{"compound": "a-InZnO (In:Zn = 1:3)", "system": "Zn atom (neighbours O at 1.89, 1.99, 2.00 and 2.02 Å; nearest metal Zn at 2.61 Å; 3.93 Å from the defect) at interstitial H (charge +1; as a hydroxyl; nearest metals Zn at 2.5 Å, In at 2.6 Å, Zn at 2.6 Å, Zn at 2.6 Å and Zn at 2.6 Å)", "method": "DFT (r2SCAN)", "remark": "such values missed their lab check; a learned potential made the glass", "⁶⁷Zn C_Q [MHz]": -17.1, "EFG tensor asymmetry": 0.69}
{"compound": "As on Te's site in free-standing monolayer 2H-MoTe2", "method": "rev-vdW-DF2", "remark": "a lower bound, as the guest's own compounds aren't counted; not checked against measurements", "neutral defect formation energy under Mo-rich conditions, with μ_As referenced to solid As [eV]": 0.60, "neutral defect formation energy under Te-rich conditions, with μ_As referenced to solid As [eV]": 0.86}
{"compound": "aluminum nitride", "system": "Naᵢ, defect charge +1, conc. 1E20 cm-3, temp. 300 K, relaxation-time approx., w/o free-carrier scattering", "method": "HSE06 (partly with r2SCAN force constants) + T-matrix and Boltzmann transport", "remark": "the same calculation in r2SCAN missed its lab check on dopants that give free carriers; the defect's scattering is probably a little low", "phonon frequency at 50% cumulative lattice thermal conductivity [THz]": 3.8, "phonon mean free path at 50% cumulative thermal conductivity [nm]": 540}
{"compound": "HfCp2Cl2 adsorbed on bare TiN(100)", "system": "molecular adsorbate, areal density 0.86 nm⁻²", "method": "r2SCAN+rVV10", "remark": "this method missed its lab check; the program warned about an electronic state", "E_slab+ads − E_slab − E_ads,free [eV]": -1.25}
{"compound": "Si-doped polar orthorhombic (Pca2_1) HfO₂ with Si on 3.12% of the cation sites and uncompensated vacancies on 3.12% of the O sites", "system": "unstressed, disorder represented by a single Hf₃₁SiO₆₂ quasirandom cell", "method": "r2SCAN+rVV10", "remark": "not checked against measurements", "calculated bandgap (counting any defect levels) [eV]": 1.49}
{"compound": "clean Ru(0001) slab versus a β-Si₃N₄(0001) slab with mixed termination (6.0 OH + 6.0 NH per nm²)", "system": "initial uptake of tricarbonyl(2,3-dimethylbutadiene)ruthenium with no inhibitor, precursor partial pressure 10 Pa", "method": "transition-state theory on optB88-vdW//r2SCAN+rVV10 (no better than guessing on published processes)", "remark": "r2SCAN+rVV10 missed its lab check on sticking probabilities; first steps on ideal surfaces, not a film's selectivity; the limits are for a further step that takes 1 s or no time; the slab has a lower form; this approach missed its lab check on selectivity; uptake on Ru(0001) may be too high", "lower bound on log10 of the Ru(0001):hydroxylated Si₃N₄ uptake-rate ratio at 150 °C": 11.6, "lower bound on log10 of the Ru(0001):hydroxylated Si₃N₄ uptake-rate ratio at 250 °C": 10.5, "lower bound on log10 of the Ru(0001):hydroxylated Si₃N₄ uptake-rate ratio at 350 °C": 9.7, "upper bound on log₁₀(r_Ru(0001)/r_Si₃N₄) for hydroxylated Si₃N₄ at 150 °C": 13.3, "upper bound on log₁₀(r_Ru(0001)/r_Si₃N₄) for hydroxylated Si₃N₄ at 250 °C": 12.4, "upper bound on log₁₀(r_Ru(0001)/r_Si₃N₄) for hydroxylated Si₃N₄ at 350 °C": 11.2}
{"compound": "F on O's site in amorphous In-Ga oxide (In:Ga = 2:1)", "system": "Fermi level at the conduction band minimum, against ½F2 and ½O2", "method": "DFT (r2SCAN)", "remark": "a learned potential made the glass; not checked against measurements; some of its traps are shallow in r2SCAN, and may ionise in a larger cell", "formation energy standard deviation among defect sites, charge -1 [eV]": 0.52}
{"compound": "β-phase Ga₂O₃ (C2/m) at a doping level of 3.2×10²¹ cm⁻³ (Ta substituting for 8.33% of the Ga atoms)", "system": "neutral dopant in a periodic supercell, site coordinated by 6 O, undoped r2SCAN lattice parameters, without SOC", "method": "TASK on r2SCAN geometries", "remark": "not checked against measurements; dopant states pin the Fermi level, so the carrier count is an estimate", "mean energy of the minority-spin Ta d level in the conduction band (above the valence band edge) [eV]": 7.36, "bottom of the minority-spin Ta d level in the conduction band (above the valence band edge) [eV]": 6.91, "top of the minority-spin Ta d level in the conduction band (above the valence band edge) [eV]": 8.06, "filling fraction of the minority-spin Ta d level resonant with the conduction band [%]": 0.0, "share on Ta of the minority-spin Ta d level in the conduction band [%]": 58}
{"compound": "bare Cu(111) slab", "system": "reaction Ta(NMe2)5 → Ta(NMe2)4* + NMe2* (Ta(NMe2)5 = pentakis(dimethylamido)tantalum) at a full inhibitor layer of acetylacetone (enol) (bound by Hacac → C5H7O2* + ½ H2; 2.7 per nm²), at a gas pressure of 10 Pa, in a 1.48 nm² simulation cell", "method": "transition-state theory on r2SCAN+rVV10", "remark": "not checked against measurements; an unconfirmed saddle; the inhibitors move aside, over an unknown barrier; with estimated vibrations", "log₁₀ of the Arrhenius prefactor for the surface reaction starting from the adsorbed state, in s⁻¹, at 250 °C": 14.1, "log10 of the forward rate constant from the adsorbed state (s⁻¹) at 250 °C": -7.6}
{"compound": "hexagonal molybdenum phosphide", "space_group": "#187", "system": "free-standing [10-10] NW (diameter 0.92 nm), periodic Mo₁₃P₁₃ cell of 26 atoms, current parallel to the wire, at 300 K", "method": "RPBE on rescaled r2SCAN geometries", "remark": "not checked against measurements; functionals differ widely on its moments", "ballistic conductance [G₀]": 2.17, "ballistic Landauer conductance per cross-sectional area G/A [×10¹⁵ S/m²]": 0.249, "ballistic conductance per unit area normalised by its bulk value": 0.417, "electrical conductivity normalized to the bulk value for the same constant relaxation time": 0.127, "proportion of the ballistic conductance G_bal in the spin channel with the higher transmission [%]": 50}
{"compound": "amorphous mixed oxide of indium, gallium and zinc in the atomic proportions 3:1:2", "system": "In atom (bonded to 6 O; 3.16 Å from the defect) at interstitial H (charge -1; as a hydroxyl; nearest metals Ga at 2.3 Å, In at 2.7 Å, In at 2.7 Å, Zn at 3.1 Å and In at 3.2 Å)", "method": "HSE06 on r2SCAN geometries", "remark": "such values missed their lab check, which had only other elements; a learned potential made the glass; metals trap two of the electrons, and in HSE06 such forms are almost never as stable as charge +1; includes a lasting rearrangement of the glass", "¹¹⁵In quadrupolar coupling constant C_Q [MHz]": -184}
{"compound": "indium arsenide", "system": "Si_In, q = +1, defect density 1×10²⁰ cm⁻³, without phonon-carrier scattering", "method": "HSE06 (partly with r2SCAN force constants) + T-matrix and Boltzmann transport", "remark": "the same calculation in r2SCAN missed its lab check on dopants that give free carriers; the defect's scattering is probably a little low", "⟨τph-def⁻¹⟩ at 0.5 THz (IFC perturbation only) [ns⁻¹]": 0.022, "⟨τph-def⁻¹⟩ at 1 THz (IFC perturbation only) [ns⁻¹]": 0.68, "⟨τph-def⁻¹⟩ at 1.5 THz (IFC perturbation only) [ns⁻¹]": 12, "⟨τph-def⁻¹⟩ at 2 THz (IFC perturbation only) [ns⁻¹]": 49}
{"compound": "amorphous mixed oxide of indium, gallium and zinc in the atomic proportions 4:2:3", "system": "O atom (bonded to 2 In and 2 Ga at 1.94 to 2.22 Å), defect-free, melt-quenched sample 1", "method": "r2SCAN with semicore states", "remark": "such values missed their lab check; a learned potential made the glass", "¹⁷O quadrupole coupling constant (C_Q) [MHz]": 2.88}
{"compound": "an O vacancy in amorphous In-Zn oxide (In:Zn = 1:5)", "method": "HSE06 (relaxed in HSE06)", "remark": "a learned potential made the glass; not checked against measurements", "SD over sites of the lowest one-hop vacancy diffusion barrier, charge state +2 [eV]": 0.36}
{"compound": "a single Pt adatom on Pt(111) with a quarter monolayer of O", "method": "r2SCAN+rVV10", "remark": "this method missed its lab check on metal adatoms; the adatom is metastable, as it's lower once it enters or rearranges the surface; the program warned about an electronic state; the added element's arrangement is assumed", "adsorption energy relative to the free atom (negative = bound) [eV]": -4.253}
{"compound": "4L MoSe₂ (AbA/BcB/CbC/BaB)", "system": "site letters run upward through the stack, cations lowercase and anions uppercase", "method": "r2SCAN+rVV10", "a (constrained to the monolayer lattice constant aML) [Å]": 3.302}
{"compound": "supported Al_2 cluster on a single layer of WS₂", "system": "most stable of the structures adsorbed flat", "method": "r2SCAN+rVV10", "shortest intracluster Al–Al distance [Å]": 2.73, "minimum distance to surface S atoms [Å]": 2.42, "overall charge state of the cluster from Bader charge analysis [e]": 0.90, "Σm_Hirshfeld over the cluster atoms (spin only) [μB]": 1.1, "cluster–substrate binding energy excluding the relaxation of the detached cluster (positive = bound) [eV]": 1.30}
{"compound": "reaction BF(OH)₂(g) → BF(OH)(g) + OH(g)", "method": "ωB97M-V//ωB97X-D3(BJ)", "remark": "not checked against measurements", "bond dissociation energy D_0 [eV]": 6.38}
{"compound": "reaction Ru(EtCp)(dmpd)* → Ru(EtCp)* + dmpd* on Ru(0001) precovered with 10.1 H per nm²", "system": "1.59 nm² cell, dmpd: 2,4-dimethylpentadienyl", "method": "harmonic transition-state theory on r2SCAN+rVV10//rev-vdW-DF2", "remark": "the same calculation in rev-vdW-DF2 missed its lab check on clean surfaces' barriers; the search may have missed a lower arrangement of the layer; any barrier to entering the layer is left out; only an estimate, as no saddle converged; may be too fast, as any rise to the separated fragments isn't counted; further bonds break past the saddle", "log10 of the reactive sticking coefficient at 300 °C, neglecting site blocking by the layer": 0.0}
{"compound": "one additional F atom incorporated in an amorphous WSi₂ matrix", "system": "ensemble average over cells, strongest binding site half occupied when equilibrated with ideal F₂ gas", "method": "PBEsol on rescaled r2SCAN geometries", "remark": "not checked against measurements; a cell of the glass isn't fully settled; a most stable site has a host atom moved to another place, and a lower one may have been missed; a learned potential made the glass", "decadic logarithm of the 25 °C gas pressure in bars": -70.8, "decadic logarithm of the 100 °C gas pressure in bars": -54.8, "decadic logarithm of the 400 °C gas pressure in bars": -26.7}
{"compound": "isolated system of one neutral rhodium atom and one neutral iodine atom", "system": "most stable electronic state found, E = 0 for the dissociated atoms", "method": "scalar-relativistic ωB97M-V", "remark": "not checked against measurements", "interaction potential at an internuclear distance of 0.35 Å [eV]": 8966.8, "interaction potential at an internuclear distance of 0.4 Å [eV]": 6197.8, "interaction potential at an internuclear distance of 0.45 Å [eV]": 4484.8, "interaction potential at an internuclear distance of 0.5 Å [eV]": 3337.7, "interaction potential at an internuclear distance of 0.6 Å [eV]": 1901.1, "interaction potential at an internuclear distance of 0.7 Å [eV]": 1097.3}
{"compound": "loss of Cl⁻ from NbFCl on gas-phase electron attachment to leave neutral NbF", "method": "B2GP-PLYP-D3(BJ)//ωB97X-D3(BJ)", "remark": "not checked against measurements", "0 K thermochemical threshold energy [eV]": 1.70}
{"compound": "S solute at the fcc Rh Σ5 (001) twist grain boundary", "system": "solute coverage of one atom per 0.72 nm²", "method": "DFT (r2SCAN)", "remark": "not checked against measurements", "solute energy at the most stable free-surface site on either side of the fracture, relative to substitutional solution in bulk Rh (negative = segregates) [eV]": -4.10}
{"compound": "N in place of one Ta atom in the top plane of the Ta(110) surface", "system": "N relaxes off the site", "method": "rev-vdW-DF2", "remark": "this method missed its lab check on pure metals", "ΔE_sub (N from NH₃(g) − 3/2 H₂(g), Ta to Ta(s)) [eV]": -0.61, "energy of segregation from the corresponding site 4.6 Å deep to this site (negative if favorable) [eV]": -1.27}
{"compound": "H-covered InP(001)-2×2", "system": "reaction In(CH3)3(g) + H* → In(CH3)2* + CH4(g) (exchange with a surface group; the molecule's C atom bonds to the surface group's H atom, and the rest of the molecule stays on the surface) at a surface P atom, one H on each dimer, 1.39 nm² cell", "method": "transition-state theory on HSE06-D3(BJ)//r2SCAN+rVV10", "remark": "not checked against measurements", "log10 of the number of barrier crossings per second per free site from the gas at 1 Torr, 400 °C": 0.7, "log10 of the number of barrier crossings per second per free site from the gas at 1 Torr, 550 °C": 0.6, "log10 of the number of barrier crossings per second per free site from the gas at 1 Torr, 700 °C": 0.6, "log10 of the rate constant in s⁻¹ from the adsorbed state at 400 °C": 4.6, "log10 of the rate constant in s⁻¹ from the adsorbed state at 550 °C": 6.0, "log10 of the rate constant in s⁻¹ from the adsorbed state at 700 °C": 6.9}
{"compound": "hexagonal Au₂Ga₂In", "space_group": "#194", "method": "r2SCAN + SOC", "remark": "not checked against measurements", "electron-phonon mass enhancement parameter λ": 0.454, "λtr (∥ a)": 0.425, "c-axis transport electron–phonon coupling constant": 0.460, "Allen-Dynes logarithmic average phonon frequency [meV]": 9.30}
{"compound": "perovskite SrTiO3", "system": "(110) film clamped to the lattice of CaRuO3, space group Imma, pseudocubic axes a ≤ b", "method": "DFT (LDA)", "remark": "the same calculation in PBEsol on the r2SCAN+rVV10 structure missed its lab check", "optical relative permittivity parallel to a": 6.38, "optical dielectric constant along the b axis": 6.38, "clamped-ion dielectric constant in the c direction": 6.34}
{"compound": "Hf(OtBu)4 adsorbed on β-Si3N4(0001) with 6.0 NH2 and 6.0 NH per nm²", "system": "molecular adsorbate, areal density 0.67 nm⁻²", "method": "RPBE-D3//r2SCAN+rVV10", "remark": "not checked against measurements", "E_slab+ads − E_slab − E_ads,free [eV]": -0.98}
{"compound": "tetragonal molybdenum disilicide", "space_group": "#139", "system": "substitutional Zr on the Mo site at a stacking fault on the (110) plane, rigid-body shift (1/4)[1-11]", "method": "DFT (r2SCAN)", "net atomic charge of Zr from Bader analysis, site nearest the fault plane [e]": 1.20, "nearest-neighbor distance of Zr on the site nearest the fault plane [Å]": 2.609, "net atomic charge of Zr from Bader analysis, far from the fault [e]": 1.16, "Zr nearest-neighbour distance far from the fault plane [Å]": 2.634, "relaxation volume Ω_rel in the bulk-like region distant from the fault [Å³]": 8.4}
{"compound": "zinc-blende Si₀.₅Ge₀.₅", "system": "Siᵢ, chemically ordered alloy, total spin moment of 0 μ_B in the +2 charge state and 1 μ_B in the +1 charge state", "method": "DD-r2SCAN + one-dimensional multiphonon theory with HSE06 coupling", "remark": "it has rearranged away from the named sites; one charge is never the lowest (negative U); one vibration describes it poorly; such values missed their lab check badly, and real capture can be far faster", "σp(T = 300 K) for direct multiphonon capture of a hole at a defect of charge +1 [cm²]": 8e-17}
{"compound": "reaction Mo(CH2CHCH2)Cp(CO)2* → MoCp(CO)2* + CH2CHCH2* on Mo(110) precovered with 11.4 H per nm²", "system": "simulation cell of 1.75 nm² in the surface plane", "method": "r2SCAN+rVV10//rev-vdW-DF2", "remark": "the same calculation in rev-vdW-DF2 missed its lab check on clean surfaces' barriers; an adsorbed state may be short-lived; the path may rise further; only an estimate, as no saddle converged", "activation energy from the adsorbed reactant [eV]": 0.30}
{"compound": "gaseous ScCl2(NHMe)", "system": "name: dichloro(methylamido)scandium", "method": "ωB97M-V without VV10//ωB97X-D3(BJ)", "remark": "not checked against measurements", "isotropic static electronic polarizability [Å³]": 12.6}